Calculated properties

r²SCAN+U predicts that rhombohedral FeVO₃ (R3c, #161) has an atomic volume of 10.2 Å³/atom.